First-principles data

Compound & Space group & System & Theory & Remark & Result \\
\hline
pristine Pt(111) & - & one impact of a neutral 6.8 eV Xe atom, θi = 45° from the normal, impact parameters b1 = 1.34 Å and b2 = 1.03 Å (both top-layer Pt), Ts = 0 K & r2SCAN molecular dynamics & not checked against measurements; one trajectory, not a mean & no. of slab bonds still broken at the end 0.00 \\
the aqueous cleavage of the Y-O bond of YF2(H2O)-OY(OH)2(H2O) (a cluster model of Y2O3) by F⁻ & - & 3 further explicit waters, etchant at 1 mol/L, a path on which the metal first binds the new group & ωB97M-V/C-PCM//B3LYP-D4 & this method missed its lab check; the metal has fewer neighbors than in many solids, so may react far more easily than its film; the metal may hold too few waters; ωB97M-V's barriers on metals are below measured ones; forms with a further bridge, which can be much lower, were left out & maximum Gibbs energy rise from the reactants or any minimum to a later transition state at 25 °C 61.2 kJ/mol; per-bond log10 TST rate (rate in s⁻¹) for 1 M etchant at T = 25 °C 2.1 \\
cassiterite (tin(IV) oxide) & - & K substitutional on Sn, Δμi = 0 for all elements, relative to the elemental phases & HSE06 & not checked against measurements & formation energy at the VBM for charge state -3 14.29 eV \\
amorphous In-Ga-Zn oxide (In:Ga:Zn = 1:3:6) & - & Ga atom (with a share of the trapped electrons; neighbours O at 1.79, 1.85, 1.87 and 1.93 Å; nearest metal In at 3.05 Å; 2.28 Å from the defect) at an O vacancy (charge 0; the missing O was bonded to 2 In, 1 Ga and 1 Zn; nearest metals Zn at 1.8 Å, In at 1.8 Å, Ga at 2.3 Å, In at 2.6 Å and Zn at 3.3 Å) & r2SCAN ΔSCF & not checked against measurements; a learned potential made the glass; it may ionize in a larger cell & Ga 2p BE shift vs. mean Ga BE of the defect-free film -0.19 eV \\
B_Ti defect at a depth of 4.5 Å in Si-terminated C49-TiSi2(021) & - & axes a < c < b, B relaxes off the site & rev-vdW-DF2 & the real surface would probably be partly covered by its own adatoms; a host atom moved far off its site & vertical position of B above the clean surface's outermost atoms -2.61 Å; B displacement from the ideal lattice site 1.91 Å; B–Si NN distance 2.08 Å; B–Ti NN distance 2.49 Å; partial charge on B from Bader analysis -1.03 e; max. host atom displacement 1.27 Å \\
beta-trisilicon tetranitride & - & P–O defect pair (P_Si–O_N), charge -1, spin 1/2, on the N site with 3 Si at a mean 1.73 Å, about C1 symmetry, nucleus: P with 2 N at 1.74 to 1.76 Å, part of the defect and with the most spin & PBEsol on HSE06 geometries & this charge is never the stable one; the isotropic part lacks core polarization; in a test radical the isotropic part was over 25% off the all-electron value & isotropic ³¹P hyperfine coupling constant 239 MHz; dipolar ³¹P hyperfine coupling T (A∥ = A_iso + 2T) 237 MHz \\
amorphous InGaZnO_x (In/Ga/Zn molar ratio 10/1/1) & - & 17 O atoms (those within 4 Å of the defect) at an O vacancy holding two H (charge 0; as two H on metals; the missing O was bonded to 4 In; nearest metals In at 2.1 Å, In at 2.2 Å, In at 2.3 Å, In at 2.3 Å and In at 3.4 Å) & r2SCAN & not checked against measurements; a learned potential made the glass & mean initial-state chemical shift in O 1s binding energy with respect to the same sites in the defect-free host 0.02 eV \\
rutile TiO2 with 1 Nd for Ti and 1 Ta for Ti in 8 formula units & - & lowest arrangement found, stress-free, space group P1, the ideal rutile cell's axes a ≤ b & PBEsol & the same calculation in PBEsol on the r2SCAN+rVV10 structure missed its lab check; functionals give different forms of the rutile cell & ε∞,aa 5.31; b-axis optical permittivity 5.40; c-axis electronic dielectric constant 6.49 \\
pristine Ru(0001) & - & reaction HfCl4 → HfCl3* + Cl* at a full inhibitor layer of diethyl sulfide (bound by Et2S → C2H5S* + C2H5*; 2.5 per nm²), less one molecule per cell,, 1.57 nm² periodic slab, gas held at 10 Pa & transition-state theory on rev-vdW-DF2//r2SCAN+rVV10 & not checked against measurements; an unconfirmed saddle; with estimated vibrations & activation energy for reaction out of the adsorbed state from the Arrhenius equation at 250 °C 0.31 eV; log10(k/s⁻¹) from the adsorbed state at 250 °C 10.1; log10(k_rev/s⁻¹) at 250 °C 9.1; log10 of forward reaction events per site per second at 250 °C, disregarding the reverse reaction 4.1 \\
substitutional F at the O site in a-InGaZnO with In:Ga:Zn = 1:1:2 & - & site mean & DD-PBE0 & a learned potential made the glass; not checked against measurements; some of its traps are shallow in r2SCAN, and may ionise in a larger cell & transition level ε(+1/-1) measured down from the CBM -0.15 eV \\
single H adatom on 1L-MoS2 & - & - & PBEsol & not checked against measurements & adatom adsorption energy E_ads (gas-phase atom as zero, negative if bound) -0.786 eV \\
corundum-type gallium sesquioxide & - & C substitutional on Ga & DD-RSH-CAM + a hydrogenic model with r2SCAN's band mass & the host's gap may be too wide; this method missed its lab check & transition level ε(+1/0) measured from the VBM 5.89 eV; transition level ε(+1/0) measured down from the CBM 0.02 eV \\
polar orthorhombic (Pca21) Hf0.5Zr0.5O2 with Lu on 12.5% of the cation sites and compensating vacancies on 3.12% of the O sites & - & stress-free, one quasi-random Hf14Zr14Lu4O62 cell, single domain, axis 1 the long one and 3 along the polarization as counted from fluorite & r2SCAN+rVV10 & functionals disagree widely & clamped-ion term e33^(0) 0.51 C/m2; e33 − e33^(0), with e33^(0) the clamped-ion term -1.15 C/m2 \\
V_O in TiN(001)/m-HfO2(010)/TiN(001) with 3.7 additional O/nm² & - & 6.7 angstrom from the electrode's outer atomic plane at interface no. 1, inside monoclinic HfO2, bonding partners 3 Hf, 9.4×10¹³ per square centimetre & r2SCAN & one site in one model; includes a wider rearrangement of the stack; a lone defect's would differ; not checked against measurements & defect formation energy at the electrode Fermi level, referenced to O2 molecules 5.60 eV; electrode scavenging energy for this O, substituting an interior N that is pushed to or towards the interface, negative if favorable 6.52 eV; oxygen scavenging energy of this site, with the O filling an existing N vacancy of the electrode (negative = favorable) 1.25 eV; reaction energy for moving this site's oxygen atom to the nearer interface (negative = exothermic) 3.28 eV \\
rhodium monoboride & No. 194 & - & rev-vdW-DF2 & - & closest B–B separation 2.072 Å; closest B-Rh contact 2.203 Å; closest Rh–Rh separation 2.841 Å \\
gas-phase reaction SiMe3(NEtMe) → SiMe3 + NEtMe & - & - & r2SCAN-D4//PBE0-D3(BJ) & not checked against measurements & BDE_298 357.3 kJ/mol \\